First-principles data

At the DFT-r2SCAN level, Ge1 Nb1 Rh1 in #187 shows a wavelength of the reflectance dip of 620 nm and a dip reflectance of 53 %.

According to DFT-r2SCAN, Cu5 La1 in #216 has a wavelength of the reflectance dip of 440 nm and a dip reflectance of 48 %.

According to DFT-r2SCAN, BaSrZn10 in Pmmm has a wavelength of the reflectance dip of 720 nm and a dip reflectance of 61 %.

According to DFT-r2SCAN, Sb1 Sc2 in #139 has a wavelength of the reflectance dip of 620 nm and a dip reflectance of 32 %.

At the DFT-r2SCAN level, As1 Cr1 Li1 O1 in #51 shows a wavelength of the reflectance dip of 570 nm and a dip reflectance of 30 %.

According to DFT-r2SCAN, Cu4 Pd3 Sc2 in #12 has a wavelength of the reflectance dip of 700 nm and a dip reflectance of 44 %.

At the DFT-r2SCAN level, Al1 Ca2 Ir2 in #15 shows a wavelength of the reflectance dip of 500 nm and a dip reflectance of 43 %.

According to DFT-r2SCAN, Eu3S4 in I-43d has a wavelength of the reflectance dip of 660 nm and a dip reflectance of 9 %.

According to DFT-r2SCAN, In3 La2 Si1 in #25 has a wavelength of the reflectance dip of 530 nm and a dip reflectance of 44 %.

According to r2SCAN+rVV10, Rb1 S1 Se1 U1 in #160 has a wavelength of the reflectance dip of 620 nm and a dip reflectance of 10 %.

At the DFT-r2SCAN level, Sr2RhCu3 in Fmmm shows a wavelength of the reflectance dip of 520 nm and a dip reflectance of 46 %.

At the DFT-r2SCAN level, Cu1 La1 Zn4 in #187 shows a wavelength of the reflectance dip of 580 nm and a dip reflectance of 55 %.

According to DFT-r2SCAN, Ir1 Mg1 Rh1 Ti1 in #216 has a wavelength of the reflectance dip of 390 nm and a dip reflectance of 47 %.

At the DFT-r2SCAN level, Ag1 Sb1 V1 in #129 shows a wavelength of the reflectance dip of 600 nm and a dip reflectance of 46 %.

According to r2SCAN+rVV10, Hf1 Se1 Te1 in #11 has a wavelength of the reflectance dip of 390 nm and a dip reflectance of 22 %.

At the DFT-r2SCAN level, In3 Y2 in #64 shows a wavelength of the reflectance dip of 610 nm and a dip reflectance of 49 %.

According to DFT-r2SCAN, Al1 Co1 Si1 in #216 has a wavelength of the reflectance dip of 410 nm and a dip reflectance of 23 %.

According to DFT-r2SCAN, Ba1 Ni1 Sn2 in #65 has a wavelength of the reflectance dip of 410 nm and a dip reflectance of 36 %.

At the r2SCAN+rVV10 level, La2 Te3 Y1 in #71 shows a wavelength of the reflectance dip of 480 nm and a dip reflectance of 11 %.

At the DFT-r2SCAN level, Co1 Ga1 Pd1 Sc1 in #216 shows a wavelength of the reflectance dip of 600 nm and a dip reflectance of 47 %.

At the DFT-r2SCAN level, Ca1 Ir2 Ti2 in #139 shows a wavelength of the reflectance dip of 390 nm and a dip reflectance of 40 %.

According to DFT-r2SCAN, Co1 Ti1 V2 in #71 has a wavelength of the reflectance dip of 440 nm and a dip reflectance of 55 %.

At the DFT-r2SCAN level, TiCr2Mn3 in P4/mmm shows a wavelength of the reflectance dip of 490 nm and a dip reflectance of 38 %.

According to DFT-r2SCAN, Pd1 S6 Ti3 in #163 has a wavelength of the reflectance dip of 470 nm and a dip reflectance of 32 %.